First-principles data

aqueous cleavage of the Si-O bond of Si(OH)3-OH by NH2OH (by its O), 3 further explicit waters, etchant at 1 mol/L, an alternative to the lowest path found, associative path; r2SCAN-D4/SMD//B3LYP-D4 (remark: this method missed its lab check; a structure keeps a stray imaginary mode); Gibbs free energy barrier at 25 °C (largest rise from the reactants or any preceding minimum): 65.1 kJ mol⁻¹
*BH<sub>3</sub> → *BH<sub>2</sub> + *H on Mo(110) predosed with oxygen to 8.0 atoms nm⁻², 1.12 nm² cell; optB88-vdW//rev-vdW-DF2 (remark: not checked against measurements; the layer rearranges into a higher form than its reference, and a lower one may exist); reaction energy relative to isolated adsorbed species, without coadsorbate interactions: -0.16 eV
polar Pca2₁ phase of Hf<sub>0.5</sub>Zr<sub>0.5</sub>O<sub>2</sub> with 3.12 cat.% Pb and compensating vacancies on 1.56% of O sites, stress-free, one quasi-random Zr16Hf15PbO63 cell, single domain, axis 1 the long one and 3 along the polarization as counted from fluorite; hybrid DFT (HSE06) (remark: not checked against measurements); piezoelectric stress constant e33: -1.24 C/m²; piezoelectric stress constant e31: -1.92 C/m²; piezoelectric stress constant e32: -1.66 C/m²; piezoelectric stress constant e15: -0.32 C/m²; piezoelectric stress constant e24: 0.57 C/m²
amorphous InGaZnO4 with 6.9 OH per nm², MoO2Cl2 adsorbed on a full inhibitor layer of butanethiol (bound by BuSH + OH* → C4H9S* + H2O; 5.2 per nm²), 1.16 nm² cell; HSE06-D3(BJ)//r2SCAN+rVV10 (remark: not checked against measurements; one patch of a glass that a learned potential made; the slab has a lower form); adsorption energy of the intact molecule, negative when bound: -0.50 eV
amorphous In-Ga-Zn-O (In:Ga:Zn = 2:2:1), O atom (bonded to 2 Ga and 2 Zn; to 2 Ga and 1 Zn without the defect; 2.36 Å from the defect) at interstitial H (charge +1; as a hydroxyl; nearest metals Zn at 2.4 Å, In at 2.4 Å, Zn at 2.6 Å, Ga at 2.7 Å and Zn at 2.9 Å); DFT (r2SCAN) (remark: such values missed their lab check; a learned potential made the glass); electric quadrupole coupling constant C_Q of the O-17 nucleus: 1.49 MHz; η (EFG): 0.83
amorphous In-Zn oxide (In:Zn = 1:2), Zn atom (bonded to 4 O at 1.89 to 2.04 Å), defect-free, quenched sample 2; r2SCAN with semicore states (remark: such values missed their lab check; a learned potential made the glass); C_Q(⁶⁷Zn): -18.4 MHz
Si (silicon), Se<sub>Si</sub>–As<sub>Si</sub>, net spin 0 μB at charge +1 and 1 μB at charge 0; DD-r2SCAN (remark: such barriers missed their lab check, and real ones can be far lower); Marcus electron-capture barrier, q = +1: 0.23 eV
gaseous Ta(HCOO)I4; ωB97X-D3(BJ); μ<sub>tot</sub>: 0.98 D
Al<sub>3</sub>Ru<sub>2</sub> [#139], C<sub>i</sub>; RPBE + defect scattering theory (remark: not checked against measurements; may not be converged with the cell's size); isotropic average of the dilute-limit defect resistivity per at.%: 42.3 μΩ cm per at.%
bare Cu(111) slab, reaction Ru(dmbd)(CO)3 → Ru(dmbd)(CO)2* + CO* (Ru(dmbd)(CO)3 = tricarbonyl(2,3-dimethylbutadiene)ruthenium) at a full inhibitor layer of acetic acid (bound by AcOH → C2H3O2* + ½ H2; 6.7 per nm²), less one molecule per cell,, 1.48 nm² cell; r2SCAN+rVV10 (remark: not checked against measurements; a product has no bond to the surface, and might desorb; a surface atom is drawn up, over an unknown barrier); E(adsorbed products) − E(separated reactants): 0.53 eV
O(ads) on bare Ru(0001), atomic adsorption, coverage 0.99 per nm²; RPBE; shortest adsorbate–surface O–Ru distance: 2.01 Å
Si dangling bond (backed by three O) with added F near the interface of SiO2 on Si0.75Ge0.25(110) strained to Si, 4.3 Å into the amorphous SiO2 from interface 2; hybrid DFT (HSE06) (remark: one site in one model; shallow levels aren't counted; a lower structure may be missing); stable charge state for E<sub>F</sub> from E<sub>V</sub> to E<sub>C</sub> in Si<sub>0.75</sub>Ge<sub>0.25</sub>: 0.00 e
aqueous [Sn(C3H2O4)(H2O)2], distorted seesaw, singlet, ligand bound by 2 carboxyl O; ligand, in any protonation state: malonate; B3LYP-D4/C-PCM with no outer waters; maximum harmonic frequency ω<sub>max</sub>: 3836 cm^-1
amorphous SiO<sub>2</sub> with free OH at a surface density of 1.4 groups/nm², one impact of a neutral 25 eV Ar atom, incident along the normal, aimed at a point 0.1 Å from the highest Si atom, on a line that passes 1.28 Å from O at the top and 1.96 Å from H 0.1 Å above the top, slab at 0 K, depths below the host's highest atom, negative above it; r2SCAN molecular dynamics (remark: one trajectory, not a mean; a learned potential made the glass); kinetic energy of the impinging particle at a simulation time of 65.8 fs: 3.35 eV; kinetic energy of the impinging particle at a simulation time of 80.8 fs: 3.38 eV; kinetic energy of the impinging particle at a simulation time of 95.8 fs: 3.38 eV
SiMe2Cl2 adsorbed on bare α-Al2O3(0001), coverage 0.73 per nm², intact; ωB97M-V//r2SCAN+rVV10 (remark: not checked against measurements; at best metastable, as a reacted form is lower in r2SCAN+rVV10); E<sub>ad</sub> (negative values indicate attraction to the surface): -1.10 eV
a-InGaO (In:Ga = 1:1), Ga atom (bonded to 5 O at 1.88 to 2.04 Å) (the lower in coupling of 2 such), defect-free, quenched sample 3; LAK on r2SCAN geometries (remark: such values missed their lab check; a learned potential made the glass); C_Q(⁷¹Ga): 13.3 MHz
surface dissociation step CH<sub>2</sub>OH* + * → CHOH* + H* on Si/Ti-terminated Ti<sub>5</sub>Si<sub>3</sub>(0001); optB88-vdW//rev-vdW-DF2 (remark: the same calculation in rev-vdW-DF2 missed its lab check; the program warned about an electronic state; the barrier may be too low, as DFT didn't follow the whole path); activation energy (E<sub>a</sub>) relative to the adsorbed reactant state: 1.03 eV
Ia-3 In<sub>2</sub>O<sub>3</sub> with 4.8×10²⁰ Sn atoms/cm³ occupying 1.56% of the In positions, periodic array of neutral dopants, site beside 6 O, at the undoped r2SCAN lattice, site symmetry -3, no spin-orbit coupling; LAK on r2SCAN geometries (remark: not checked against measurements; another form is close in energy, and other methods may prefer it); electron–dopant scattering potential (rms matrix element × cell volume) for states 0.54 Å⁻¹ apart and 0.99 eV from the band edge: 47 eV Å³
a free-standing (110) film of 2 cation layers cut from non-polar orthorhombic (Pbcn) ZrO2, indexed on a 5.0 × 5.6 × 5.2 Å cell, bare, held to its symmetry; one-shot HSE06 on r2SCAN+rVV10 orbitals and geometries (remark: this method missed its lab check; the Pbcn crystal isn't quite a minimum; keeps its phase only while its symmetry is held; the k-mesh can miss a band edge); IE from the bulk valence band edge (two-face mean): 7.44 eV
Cu<sub>4</sub>LaP<sub>3</sub> [#129], r2SCAN structure; DFT (r2SCAN); areal ballistic conductance for transport normal to the (001) plane: 0.173 ×10¹⁵ S/m²; areal ballistic conductance for transport normal to the (100) plane: 0.221 ×10¹⁵ S/m²; areal ballistic conductance for transport normal to the (110) plane: 0.240 ×10¹⁵ S/m²; areal ballistic conductance for transport normal to the (101) plane: 0.231 ×10¹⁵ S/m²; areal ballistic conductance for transport normal to the (111) plane: 0.244 ×10¹⁵ S/m²
GaN(10-10) (clean surface), surface N atom (bonded to H and 3 Ga; level with the adsorbate-free surface's top heavy atom) beside reacted acetic acid (split into C2H3O2 (on Ga) and H (on N)), coverage 1.01 per nm²; r2SCAN+rVV10 (remark: other products may be lower); internuclear distance of the nitrogen-hydrogen bond: 1.02 Å; N-Ga bond length (min): 1.93 Å; longest N–Ga bond: 1.96 Å
α-beryllium oxide, V<sub>Be</sub>, in its lowest form at each charge; DD-r2SCAN (remark: not checked against measurements); Ω<sub>rel</sub> at q = 0: 3.1 Å3; biaxial strain coefficient of the formation energy, (001) plane, tensile strain positive, charge state q = 0: -98 meV/%; rate of change of the formation energy with uniaxial-stress tensile strain along [100], q = 0, lowest value over orientations: -64 meV/%; strain derivative of the defect formation energy for uniaxial stress along [100] (tensile strain positive), charge state 0, maximum over defect orientations: -23 meV/%
rhombohedral Bi2Te3 [R-3m], interstitial F, in the growth that favours it most, with chemical potentials relative to the elements of -3.34 eV for F; r2SCAN+rVV10 with HSE06 band edges (remark: a lower state may be missing; not checked against measurements); E<sub>form</sub> at the VBM (q = +1): 1.08 eV; E<sub>form</sub> at the VBM (q = -1): 1.49 eV; formation energy with the Fermi level at midgap: 1.07 eV
Pt (platinum) [#225], (111) intrinsic stacking fault, under 2% tensile biaxial strain in the plane; DFT (r2SCAN) (remark: rough); normal displacement across the fault (positive for expansion): 0.07 Å